DFT results

- Cd₃SSe₂ (space group I4̄m2): DFT (PBEsol) lowest optical phonon at the zone centre (negative if imaginary) 39.57 cm⁻¹, mean lattice thermal conductivity at 300 K 7.741 W/(m K), lattice thermal conductivity across the c axis at 300 K 8.220 W/(m K), mean lattice thermal conductivity at 300 K with a single isotope of each element 7.971 W/(m K)
- In₂Ga₅Sb₇ (space group I4̄m2): DFT (PBEsol) formation energy -0.09 eV/atom